First-principles data

r2SCAN meta-GGA gives Er₂CuS (#63) a shear modulus of 44 GPa and a Young's modulus of elasticity of 113 GPa.
HSE06 hybrid DFT predicts that CuGa₃As₂Te₂ (#115) has a computed electronic band gap of 0.84 eV.
r2SCAN meta-GGA gives ZnBeO₂(1 2 0) surface (#33) a surface energy γ of 1.28 J m-2.
Boltzmann equation in r2SCAN+U, with As's mass set to 121.8 gives ScCrAsO₆ (#9) (temperature: 300, mass of: As, mass: 121.8) (remark: without scattering by spins) a κ_lat,b(300 K) from r²SCAN+U BTE calculations with the mass of one atomic species changed of 10.33 W m-1 K-1 and a c-axis lattice thermal conductivity at room temperature from the Boltzmann transport equation in r2SCAN+U with the atomic mass of one element modified of 7.27 W m-1 K-1.
HSEsol gives RbNb₂PS₁₀ (#7) a static dielectric constant of 7.6.
r2SCAN meta-GGA predicts that hexagonal ErGaO₃(10-10) surface has a surface energy γ of 1.21 J m-2.
r2SCAN's bands fitted to HSE06's (with spin-orbit coupling) gives LaVN₃ (#14) (temperature: 900, bands: hse06, carriers: electrons, doping: 19) an electronic band gap used (HSE06 hybrid functional, spin-orbit effects included) of 1.59 eV.
r2SCAN meta-GGA predicts that HoIrSi₂(1 3 1) surface (#63) has a WF of 4.20 eV.
r2SCAN meta-GGA predicts that Nd₄Hg₃ (#148) has a mass density of 9.82 g/cm3, an E_compound − E_competing phases of 48 meV atom⁻¹ and a total DOS at the Fermi energy of 1.07 per eV per atom.
r2SCAN meta-GGA gives neodymium gallate (#185) a mass density of 6.44 g/cm3 and an E_compound − E_competing phases of 104 meV atom⁻¹. In experiments on NdGaO3 (perovskite, Pnma), the density is 7.561 g/cm³ (from unit-cell volume).
phonons at Γ and the response to a field (r2SCAN) gives rock-salt scandium nitride (#225) a low-frequency dielectric constant used as input to AMSET of 50.0 and an effective polar phonon frequency in energy units of 81 meV.
Boltzmann equation in r2SCAN+rVV10 gives Cu2CdSiTe2Se2 (Fmm2) a proportion of κ_lat due to interband phonon tunnelling at room temperature (r2SCAN with vdW interactions) of 3.27 %, a ratio of κ_L in the most conductive direction to that in the least conductive at room temperature (Boltzmann transport, r²SCAN) of 1.23, a lowest directional κ_L at room temperature (r2SCAN, phonon BTE) of 2.79 W m-1 K-1, an average frequency-normalised phonon broadening at room temperature from r2SCAN including dispersion interactions of 2.8 % and a direction-averaged lattice contribution to the thermal conductivity at room temperature from Boltzmann transport theory at the r2SCAN level of 3.19 W m-1 K-1.